## slab model of the orthorhombic Pca21 Hf0.5Zr0.5O2 (011) surface (free-standing, 8 cation layers), polar axis c, Hf and Zr in alternate planes, in-plane lattice relaxed, with areas as cut, with 1 × (OH⁻ added on the positive face and H⁺ added on the negative face) per 37 Å² cell
one-shot HSE06 on r2SCAN+rVV10 orbitals and geometries results
remark: not checked against measurements; sensitive to the arrangement of H; the k-mesh can miss a band edge
ionisation energy of the positively polarised face: 7.88 eV
IP on the negative side of the polarization: 6.88 eV
electron affinity (positive polarization face): 2.43 eV
electron affinity E_vac − E_C on the side with negative bound polarization charge: 1.43 eV
calculated energy gap (counting any surface states): 5.45 eV

## slab model of the orthorhombic Pca21 ZrO2 (100) surface (free-standing, 6 cation layers), in-plane variable-cell relaxation, area A taken as cut, bare surfaces, polar axis ∥ [001]
one-shot HSE06 on r2SCAN+rVV10 orbitals and geometries results
remark: not checked against measurements; the film left that phase as it relaxed, and what it became depends on the search; the k-mesh can miss a band edge
mean ionization potential (IP) of the top and bottom surfaces: 9.09 eV
electron affinity averaged over both surfaces: 3.42 eV
calculated energy gap (counting any surface states): 5.67 eV

## a free-standing (001) film of 8 cation layers cut from monoclinic (P21/c) HfO2, with 2 H2O taken up on each face per 26 Å² cell
r2SCAN+rVV10 results
remark: not checked against measurements; sensitive to the arrangement of H; the k-mesh can miss a band edge
mean ionization potential (IP) of the top and bottom surfaces: 6.32 eV
electron affinity averaged over both surfaces: 1.71 eV
calculated energy gap (counting any surface states): 4.61 eV